DFT results

Mo(CO)6 adsorbed on diamond(100)-(2×1), with one H on each dimer atom (coverage 0.99 per nm², intact) was studied in HSE06-D3//r²SCAN+rVV10 (remark: not checked against measurements), where its E_ads (negative for stable adsorption) equals -0.42 eV. an isolated system of one neutral argon atom and one neutral chromium atom (sign convention: + for a positive Cr end, state: lowest found) was studied in scalar-relativistic r²SCAN, where its dipole moment function μ(R) at R = 1.8 Å equals -3.75 D, its dipole moment function μ(R) at R = 2 Å equals -3.43 D, its dipole moment function μ(R) at R = 2.2 Å equals -2.97 D, its dipole moment function μ(R) at R = 2.4 Å equals -2.44 D, its dipole moment function μ(R) at R = 2.6 Å equals -1.92 D and its dipole moment function μ(R) at R = 2.8 Å equals -1.46 D. Within r²SCAN on r²SCAN+rVV10 geometries, an Al atom (bonded to F and 2 C, and to O of the surface) of intact adsorbed AlMe2F on α-cristobalite SiO₂(101) with 4.9 Q³ silanols/nm² (adsorbed at a surface density of 0.61 × 10¹⁴ per cm²) is found to have a Bader atomic charge q(Al) in the electronic ground state of 2.36 e, an Al Bader charge (core-hole state, incl. hole charge) of 2.57 e and an increase in the adsorbate's Bader electron population with the core hole (an overestimate of the charge transfer) of 0.13. Within PBE0-D3(BJ), the gas-phase reaction Cu(guan)2 → Cu(guan) + guan (guan: N,N'-diisopropyl-2-dimethylamidoguanidinato) is found to have a min. d(Cu-N) to the dissociating ligand, reactant structure of 1.990 angstrom, a maximum Cu–N bond distance to the dissociating ligand in the undissociated reactant of 2.007 angstrom, a Wiberg-Mayer bond order to the leaving group (total) of 0.64, a Σq_Bader over the atoms of the leaving ligand, reactant state of -0.52 e and a vertical electronic dissociation energy (unrelaxed fragments) of 391 kJ/mol. Within LAK on r²SCAN geometries, a Ga atom (bonded to 5 O; 3.62 Å from the defect) at interstitial H (charge -1; as a hydroxyl; nearest metals In at 2.6 Å, In at 2.7 Å, Ga at 2.9 Å, Ga at 3.0 Å and Ga at 3.2 Å) in amorphous In-Ga-O with In:Ga = 1:2 (remark: such values missed their lab check; a learned potential made the glass; metals trap two of the electrons, and in HSE06 such forms are almost never as stable as charge +1; includes a lasting rearrangement of the glass) is found to have a quadrupole interaction constant C_Q of the ⁷¹Ga nucleus of 18.0 MHz. MoO2Cl2 adsorbed on a full inhibitor layer of pinacolborane (bound by HBpin + H* → BC6H12O2* + H2; 1.7 per nm²), less one molecule per cell, on amorphous Si₃N₄ surface with 4.3 NH₂ nm⁻² and 4.3 NH nm⁻² (A = 1.16 nm² per cell) was studied in rev-vdW-DF2//r²SCAN+rVV10 (remark: not checked against measurements; one patch of a glass that a learned potential made; the slab has a lower form), where its non-dissociative adsorption energy (negative if bound) equals -1.28 eV. Within DFT-HSE06, a vacant Al site (Va_Al) in zinc-blende AlAs (lowest-energy configuration for each charge state) (remark: the spin is unsure; not checked against measurements) is found to have a change in defect formation energy at -1.5% volumetric strain under hydrostatic deformation, charge state 0 of -48 meV, a change in defect formation energy at +1.5% volumetric strain under hydrostatic deformation, charge state 0 of 25 meV, an E_f(ε) − E_f(0) for charge state q = 0, biaxial strain ε = -2% in the (001) plane, most favorable orientation of -106 meV, an E_f(ε) − E_f(0) for charge state q = 0, biaxial strain ε = +2% in the (001) plane, most favorable orientation of 0 meV, an E_form(ε = -1%) − E_form(ε = 0), uniaxial σ ∥ [110], q = 0, lowest-energy orientation of -20 meV and an E_form(ε = +1%) − E_form(ε = 0), uniaxial σ ∥ [110], q = 0, lowest-energy orientation of 6 meV. Within r²SCAN+rVV10, polar orthorhombic (Pca21) Hf0.5Zr0.5O2 with Mg on 3.12% of the cation sites and compensating vacancies on 1.56% of the O sites ((001) film at +3% biaxial strain, one quasi-random Zr16Hf15MgO63 cell, single domain, axis 1 the long one and 3 along the polarization as counted from fluorite) is found to have an e33 (clamped-ion) of 0.52 C/m², an e33, ionic part of -2.88 C/m² and a clamped-ion C33 of 403 GPa. Sn₂Rh (space group Cmce) (structure optimized with r2SCAN, axes chosen so that a > c > b) was studied in LAK + Boltzmann transport with a constant relaxation time (remark: the same calculation in r2SCAN missed its lab check on Hall coefficients for a constant mean free path; so anisotropic that a polycrystal's value can lie far from the mean), where its low-field ordinary Hall constant at 295 K for a field applied along the a direction (positive if hole-like) equals -3.01 ×10⁻¹⁰ m³/C, its ordinary Hall coefficient for B ∥ b and ωcτ ≪ 1 at 295 K (RH < 0 for electrons) equals 6.52 ×10⁻¹⁰ m³/C, its low-field ordinary Hall coefficient RH at 295 K for B ∥ c equals 3.32 ×10⁻¹⁰ m³/C and its directional mean of the ordinary Hall coefficient for ωcτ ≪ 1 at 295 K (RH < 0 for electrons) equals 2.27 ×10⁻¹⁰ m³/C. An O atom (bonded to C and Al, and to 2 Mo of the surface) of intact adsorbed AlMe2(OiPr) on Mo(110), with half a layer of O in threefold hollows (2×1) (coverage 0.89 per nm²) was studied in r²SCAN ΔSCF on r²SCAN+rVV10 geometries (remark: not checked against measurements; at best metastable, as a reacted form is lower), where its core-level O 1s binding-energy shift (relative to O bonded to C and Al in gaseous AlMe2(OiPr), after adding the adsorbate-free surface's work function) equals 0.00 eV, its initial-state part of the O 1s shift (relative to O bonded to C and Al in gaseous AlMe2(OiPr), after adding the adsorbate-free surface's work function) equals 2.76 eV and its final-state (screening) part of the O 1s shift (relative to O bonded to C and Al in gaseous AlMe2(OiPr), after adding the adsorbate-free surface's work function) equals -2.76 eV. Within harmonic transition-state theory on r²SCAN+rVV10//rev-vdW-DF2, *CH₄ → *CH₃ + *H over Co(0001) (remark: the same calculation in rev-vdW-DF2 missed its lab check on barriers) is found to have a log10(kf/s⁻¹) at 200 °C of 2.3, a log10(kf/s⁻¹) at 300 °C of 3.8, a log10(kf/s⁻¹) at 400 °C of 4.9, a log10 of the site-normalized backward rate constant in s⁻¹ at unit coverages, 300 °C of 2.9 and a log10 of the reaction probability per incident gas molecule at 300 °C of -7.3. Within dielectric-dependent range-separated hybrid r²SCAN, Sb_Se point defect in suspended monolayer 2H-WSe₂ is found to have a stable charge state at midgap Fermi level of -1 e, a highest thermodynamically stable charge state of 1 e and a most negative thermodynamically stable charge of -1 e. A C-on-Al substitution (C_Al) in Al₇ScN₈ (space group Cm) (chemically ordered alloy, 2a site, 4 N neighbors, mean bond length 1.91 Å) was studied in DFT-HSE06 (remark: this method missed its lab check), where its maximum stable charge state, q_max equals 1 e. the L1_2 Al₃Sc(111) homojunction at an interfacial O coverage of 15 atoms nm⁻² (bottom to top, close-packed rows parallel, leads twinned) was studied in RPBE (remark: the same calculation in r2SCAN missed its lab check; an idealized interface; the parted faces rebuild; a lower structure may exist), where its work of separation for the easiest cleavage plane equals 0.92 J m-2. Ir(C₂H₅)(CO)₃ on the mixed aluminum/iridium-terminated IrAl (110) surface was studied in rev-vdW-DF2, where its shortest Ir–Al bond length between adsorbate and surface equals 2.43 angstrom, its d_min(Ir_ads-Ir_surf) equals 2.83 angstrom, its shortest C–Ir bond length between adsorbate and surface equals 1.91 angstrom, its length of the longest Ir-C bond within the adsorbed species equals 2.34 angstrom, its C-C bond length of the adsorbed species equals 1.52 angstrom and its length of the longest C-O bond within the adsorbed species equals 1.18 angstrom. Within r²SCAN-D4//ωB97X-D3(BJ), electron-impact dissociative attachment of PH(CF₃) gas forming P(CF₃) and H⁻ (remark: not checked against measurements) is found to have a thermodynamic threshold (T = 0 K) of 2.57 eV. Within DFT-r2SCAN, a Si–H defect pair (Si_Ge–Hᵢ) in rutile GeO₂ (q = +1) (remark: such values missed their lab check) is found to have an initial-state ΔBE(O 1s) vs. defect-free crystal (single atom at r = 1.1 Å from defect center) of 1.91 eV, an initial-state O 1s core-level binding-energy shift relative to the perfect crystal, averaged over 2 atoms 1.7 Å from the defect center of 0.31 eV, an initial-state O 1s core-level binding-energy shift relative to the perfect crystal, averaged over 2 atoms 2.3 Å from the defect center of 0.33 eV, an initial-state ΔBE(O 1s) vs. defect-free crystal (single atom at r = 2.5 Å from defect center) of 0.48 eV, an initial-state ΔBE(O 1s) vs. defect-free crystal (single atom at r = 2.7 Å from defect center) of 0.47 eV and an initial-state Ge 2p core-level binding-energy shift relative to the perfect crystal, averaged over 2 atoms 2.9 Å from the defect center of 0.57 eV. a (0001)-cut slab of B4 (wurtzite, P63mc) GaN with 4 cationic layers and vacuum on both sides (2×2 cell, with 1 × (N³⁻ added on the positive face and N³⁻ taken off on the negative face) per 35 Å² cell) was studied in r²SCAN+rVV10 (remark: not checked against measurements), where its surface excess stress parallel to the cell edge of length 6.37 Å (positive values indicate tension) equals -0.40 N/m, its surface stress ⊥ 6.37 Å cell edge (+ tensile, − compressive) equals -0.40 N/m and its absolute in-plane shear surface stress parallel to the 6.37 Å cell edge equals 0.00 N/m. Within transition-state theory on rev-vdW-DF2//r²SCAN+rVV10, the reaction C2H5O* → C2H5* + O* at a full inhibitor layer of ethanol (bound by EtOH → C2H5O* + ½ H2; 6.7 per nm²) on W(110) (clean surface) (A = 1.48 nm² per cell) (remark: r2SCAN+rVV10 missed its lab check on layers' densities and losses; a lower path may exist; the products may lie far above their lowest places) is found to have a lg(k_rev/s⁻¹), T = 250 °C of -4.8. the molecular O₂ interstitial defect in amorphous InZnO (In/Zn = 1/1) (at a site beside a void where it rests at charge 0 as a triplet O2 molecule, with O bonded to Zn at 2.39 Å, and O bonded to Zn at 2.46 Å) was studied in DFT-r2SCAN (remark: a learned potential made the glass; not checked against measurements, and a related check on crystals missed; one site in one model), where its E_CBM - E(0/-) equals 0.31 eV. Within r²SCAN molecular dynamics, the recoil ejection of O from the surface of rearranged form of bare monoclinic HfO2(001) (outermost O atom with 2 O-Hf bonds to the surface, recoil along the outward surface normal, 1.06 nm² cell, 0 K) (remark: not checked against measurements) is found to have an estimated outward translational energy of the desorbed O atom after a recoil of 10.43 eV of 0.33 eV and an estimated outward translational energy of the desorbed O atom after a recoil of 13.89 eV of 3.91 eV. Within DFT-PBEsol, a stack of orthorhombic Hf0.5Zr0.5O2 between W(001) electrodes (remark: one small model of the interface) is found to have a Bader charge transfer to the electrode per interface area, in electrons gained of -1.98 per nm². Ru(PhEt) adsorbed on Ru(10-11) (PhEt: ethylbenzene) was studied in rev-vdW-DF2, where its net atoms-in-molecules (AIM) charge of the adsorbate equals 0.18 e, its change in work function due to adsorption of one adsorbate per 0.93 nm² equals -1.34 eV and its ω_max of the adsorbate (harmonic) equals 3107 cm⁻¹. Within optB88-vdW//r²SCAN+rVV10, the reaction [C6H6N]* + MoCl5 → Cl* + [C6H6N]MoCl4 at a full inhibitor layer of aniline (bound by aniline → C6H6N* + H*; 4.5 per nm²) on clean C54-TiSi₂(001) (A = 1.57 nm² per cell) (remark: not checked against measurements; the slab has a lower form) is found to have a reaction energy with the products still adsorbed, referenced to the separated reactants of 0.99 eV and a ΔE, separated reactants → separated products of -0.47 eV. Within PBEsol on r²SCAN+rVV10 geometries, an MFM capacitor at V = 0 (film: Pca21 Hf₀.₅Zr₀.₅O₂ (001), both electrodes: TiN (111) with Ti termination) (8 cation planes thick, ordered alloy, rock-salt TiN strained to fit the film, abrupt single-domain model, polarization counted from cubic fluorite, with 1/2 O removed for each outermost cation at its top interface, polarized away from the top interface) (remark: not checked against measurements; the film became distorted at an interface) is found to have an internal electric field along the film normal (positive along the polarization) of -2.5 MV/cm. SiH₄ on the 2×1 Si(100) surface, each dimer half OH- and half H-terminated, with the OH ends all on one side of the row (molecular adsorption, coverage 0.85 nm⁻²) was studied in r²SCAN+rVV10, where its net QTAIM charge of the adsorbate equals 0.01 e and its vacuum level shift upon adsorption equals 0.05 eV. Within DFT-HSE06, a substitutional chlorine impurity (Cl_O) in amorphous In-Ga-Zn-O of composition In:Ga:Zn = 3:2:1 (threefold O site in the pristine host with Zn at 2.01 Å and In at 2.04 and 2.10 Å, EF = EC, ½Cl₂ and ½O₂ as references) (remark: a learned potential made the glass; not checked against measurements; one site in one model) is found to have an E_f (q = +1) of 0.99 eV. Within HSE06 on r²SCAN geometries, a Ga atom (bonded to 6 O; 2.48 Å from the defect) at interstitial H (charge -1; as a hydroxyl; nearest metals In at 2.4 Å, Ga at 2.5 Å, In at 2.5 Å, In at 2.7 Å and Ga at 3.0 Å) in amorphous In-Ga-O with In:Ga = 1:1 (remark: such values missed their lab check; a learned potential made the glass; metals trap two of the electrons, and in HSE06 such forms are almost never as stable as charge +1; includes a lasting rearrangement of the glass) is found to have a quadrupole interaction constant C_Q of the ⁷¹Ga nucleus of 6.6 MHz. Within r²SCAN+rVV10, w-GaN:Lu with Lu at 50% of cation sites (zero stress, one Ga₂₄Lu₂₄N₄₈ special quasirandom structure (SQS), single-domain) is found to have an e33 (clamped-ion) of -0.67 C/m², an e33, ionic part of 3.07 C/m² and a clamped-ion C33 of 318 GPa. gaseous HfCl3(NH2)⁻ (doublet, anion of: amidotrichlorohafnium) was studied in ωB97X-D3(BJ), where its largest ∠Cl–Hf–N equals 147 degrees. Within r²SCAN with HSE06 band edges, Mo in an interstitial position (Moᵢ) in cubic BN (remark: a lower state may be missing) is found to have a maximum stable charge state, q_max of 3 e. WOI adsorbed on Si-terminated tetragonal WSi2(112) was studied in detailed balance with unit sticking on RPBE//rev-vdW-DF2 (remark: the same calculation in rev-vdW-DF2 missed its lab check on binding energies), where its log10 of the desorption rate constant in s⁻¹ at 200 °C equals -33.9, its log10 of the desorption rate constant in s⁻¹ at 300 °C equals -24.7 and its log10 of the desorption rate constant in s⁻¹ at 400 °C equals -18.3.